DFT results

the reaction Si(CH3)3(OH)* → Si(CH3)2(OH)* + CH3* on Ru(0001) by rev-vdW-DF2 → Si-C distance in the transition state (breaking bond) 1.99 Å, magnitude of the transition state's imaginary frequency (rigid slab) 193 cm-1, net Bader charge on the adsorbate in the transition state -0.03 e, zero-point correction to the forward barrier -0.04 eV